Simulation summary

crystal & symmetry & system & theory & result \\
\hline
ordered WS0.5Se1.5 & C2/m & isolated sheet, layer count 2 & r²SCAN+D3(BJ) & electron affinity 3.92 eV \\
PdScZn & Cmcm & (100)-oriented surface, slab thickness = 8.5 Å & DFT (PBEsol) & mean distance to the nearest neighbour 2.633 Å; distance between the film's outermost nuclei 6.344 Å; shortest distance between two atoms 2.595 Å \\
CSi3 & Fmm2 & - & DFT (PBE) & density of states within about 0.2 eV of the Fermi level 0.114 states/eV per atom \\
MoNbSe4 & Cm & isolated sheet, layer count 3 & PBE+D3(BJ) & cleavage energy 0.68 J/m2 \\